DFT-PBEsol gives the (010) monoclinic NaAgH2F4 surface (space group C2/m) (7.0 Å film) a surface energy σ of 0.20 J m⁻².
DFT-PBE gives the (10-11) surface of SrAl2Si2 (space group P-3m1) (6.5 Å film) a surface energy σ of 0.92 J m⁻².
GFN1-xTB (tight binding) gives Bi substituting for Ge (site 2 of 4) in Ge4Si (space group C2/m) (1 in 24) a calculated energy gap between occupied and unoccupied states of 0.000 eV.
LAK predicts that an isolated sheet of orthorhombic MgSn3O4 (space group Amm2) (1 layer) (remark: doubtful) has an electron affinity χ of 2.73 eV.
PET-OMat-S (machine-learned potential) gives the neutral V_C defect (site 1 of 3) in rhombohedral Ti8C5 (space group R-3m) (26-atom cell, C-rich) an energy of formation of 2.66 eV.
r2SCAN+D3(BJ) predicts that Bi3SbS2Te4 (space group Cm) has a unit cell dimension a of 20.27 Å, a unit-cell edge length b of 4.240 Å, a c-axis lattice parameter of 7.343 Å, a ρ_calc of 7.020 g/cm^3, an average nearest-neighbor distance of 2.935 Å and an interaxial angle β in the conventional cell of 97.43 deg.
DFT (LDA) gives Li2AgIn2 (space group R3m) (remark: doubtful: it includes the strain energy of another functional's geometry) a formation energy of -0.29 eV/atom.
DFT-PBE predicts that rhombohedral Hf2Zr2CN3 (space group R-3m) has a density of electronic states g(E) within roughly 0.4 eV on either side of the Fermi level of 0.292 states/eV per atom.
DFT-PBE predicts that the Cd_Al defect in MoAlB MAB phase (1 in 10) has a density of electronic states g(E) within roughly 0.4 eV on either side of the Fermi level of 0.223 states/eV per atom.
r2SCAN+rVV10 predicts that the Sb_Sn defect (next to 1 S and 5 Se) in monoclinic TiSn2SSe5 (space group Cm) (1 in 6) has a density of electronic states g(E) within roughly 0.4 eV on either side of the Fermi level of 0.213 states/eV per atom.
DFT-r2SCAN predicts that Y2ScInGa2N6 (space group Cm) has a direction-averaged hole mass m_h (harmonic mean) of 0.624 m0.
MACE-MPA-0 (machine-learned potential) gives rhombohedral In2AlGaO6 (space group R3) a transverse acoustic velocity v_T in polycrystalline form of 3.561 km/s and a θ_D from the mean sound velocity of 530.0 K.